DFT results

ordered Hf0.5Zr0.5O2 (space group Pc), Y substitutional on Zr, polar orthorhombic phase, Hf and Zr in alternate (001) planes, charge 0, spin 1/2, about C1 symmetry, nucleus: Zr with 7 O at 1.98 to 2.27 Å, 3.12 Å from the atom with the most spin by r2SCAN on HSE06 geometries (remark: a lower, rearranged state exists) -> e²qQ/h (⁹¹Zr) 26.1 MHz, local spin population from Voronoi analysis -0.006 electrons